Simulation summary

Calculations on an Al atom (bonded to 2 C and Cl, and to O of the surface) of intact adsorbed AlMe2Cl on clean amorphous InGaZnO4 surface (areal coverage of 0.86 per square nanometer) with PBEsol ΔSCF on r2SCAN+rVV10 geometries (remark: its lab check passed, but had no case like this; one small patch, and a learned potential made the glass; its calibration, in a metal, may not carry over; at best metastable, as a reacted form is lower) yield a BE(Al 2p3/2) relative to E_vac of the surface prior to adsorption (single-line experimental calibration) of 78.98 eV.
With B2GP-PLYP-D3(BJ)//ωB97X-D3(BJ), we obtain for the gas-phase dissociative electron attachment e⁻ + ZrCp(NH2)2 → Zr(NH2)2 + Cp⁻ (remark: not checked against measurements; a ground state's spin is unsure) a thermodynamic threshold (T = 0 K) of 2.95 eV.
With r2SCAN+rVV10//rev-vdW-DF2, we obtain for CO-covered Co/Si-terminated CoSi2(110) (simulation cell of 1.21 nm² in the surface plane) (remark: not checked against measurements) an average binding energy per adsorbate at 9.9 per nm², with negative meaning bound of -1.50 eV and an average binding energy per adsorbate at 10.7 per nm², with negative meaning bound of -1.37 eV.
With optB88-vdW//r2SCAN+rVV10, we obtain for the reaction Mo(NMe2)4 → C8H23MoN4* + H* (by C-H scission; Mo(NMe2)4 = tetrakis(dimethylamido)molybdenum) at a full inhibitor layer of butanethiol (bound by BuSH → C4H9* + S* + ½ H2; 2.7 per nm²) on W (110), bare (lateral cell area: 1.48 nm²) (remark: not checked against measurements) an ETS relative to the separated reactants of -0.07 eV, an ETS − EIS, with the adsorbed state as initial state (IS) of 1.11 eV, an ETS(inhibited) − ETS(uninhibited), each at its best site of 3.57 eV and a ΔEr for forming the adsorbed products from the non-interacting reactants of -0.72 eV.
With transition-state theory on RPBE//r2SCAN+rVV10, we obtain for the etch step (*Ge)3GeCl + HF(g) → (*Ge)3GeF + HCl(g) (HF replacing Cl) on slab of Ge(111) whose top-layer atoms are each capped with one Cl (periodic slab with a lateral area of 1.25 nm²) (remark: r2SCAN+rVV10 missed its lab check on barriers) a log₁₀ of the barrier-crossing rate (s⁻¹ per free site) from the gas phase at 25 °C and 1 Torr of -20.5, a log₁₀ of the barrier-crossing rate (s⁻¹ per free site) from the gas phase at 250 °C and 1 Torr of -10.6 and a log₁₀ of the barrier-crossing rate (s⁻¹ per free site) from the gas phase at 600 °C and 1 Torr of -5.2.
With HSE06-D3(BJ)//r2SCAN+rVV10, we obtain for the reaction Hf* + 4 F* + 2 C2H6(g) → Hf vacancy + HfF2(C2H5)2(g) + 2 HF(g) at a top Hf atom (originally bonded to 5 F and 1 O) on amorphous HfO2 with 6.7×10¹⁴ F atoms/cm² (lateral cell area of 1.19 nm²) (remark: r2SCAN+rVV10 missed its lab check on which materials etch; one patch of a glass that a learned potential made; the surface is metastable, as it has a lower form) an overall reaction energy, normalized per atom removed of 8.60 eV.
With PBEsol, we obtain for oxygen-deficient Al-doped rutile TiO2 (2 Ti-site Al and 1 O vacancy in 8 f.u.) (most stable configuration found, (110)-oriented film, 0% in-plane biaxial strain, Cm symmetry, axes of the ideal rutile cell, a ≤ b, monodomain, fixed strain, 0 K) (remark: the same calculation in r2SCAN+rVV10 missed its lab check; undoped rutile TiO2 comes out much too soft) a secant permittivity along the film normal between ±1 MV/cm of 28.9, an induced OOP polarization at 1 MV/cm (dielectrically stiffer sense) of 2.37 μC cm⁻² and a capacitive energy density at 1 MV/cm (E ⊥ film plane, stiffer bias direction) of 1.17 J/cm³.
With r2SCAN+rVV10//rev-vdW-DF2, we obtain for the surface reaction CH3CH2CH2CH2_ads → CH3CH2CH2CH_ads + H_ads on single-crystal Co(0001) (remark: the same calculation in rev-vdW-DF2 missed its lab check) an activation barrier relative to the adsorbed reactant of 0.78 eV.